| formula | symmetry | functional | result |
|---|---|---|---|
| Al(SH)S | Pm, #6 | r²SCAN+rVV10 | formation energy from the elements -0.81 eV per atom |
| CuAs3O8 | C2/m | r2SCAN | density of states effective mass for electrons 1.2 m_e; effective DOS N<sub>c</sub> (T = 300 K) 3.3e+19 cm⁻³; splitting between the lowest and second-lowest conduction bands 1.95 eV; hole effective mass 5.7 m_e; m<sub>h</sub>* (DOS) 13 m_e; effective density of states in the valence band at 300 K 1.1e+21 cm⁻³ |